First-principles data

- Zr₆GeSb (P-4, tetragonal): DFT (r2SCAN) cell volume per atom 22 A^3/atom
- InSi18As6 (P1): DFT (r2SCAN) cell volume per atom 21 A^3/atom